Simulation summary

Within r2SCAN, an O atom (bonded to 2 In and 2 Zn; 3.79 Å from the defect) at interstitial H (charge -1; as a hydroxyl; nearest metals Zn at 2.4 Å, Ga at 2.4 Å, Ga at 2.8 Å, Ga at 3.4 Å and Ga at 3.6 Å) in melt-quenched amorphous InGaZnO$_4$ (quench rate 270 K/ps) (remark: such values missed their lab check; a learned potential made the glass; metals trap two of the electrons, and in HSE06 such forms are almost never as stable as charge +1; includes a lasting rearrangement of the glass) is found to have a quadrupole coupling C_Q of ¹⁷O of -2.56 MHz and a field-gradient asymmetry η of 0.21.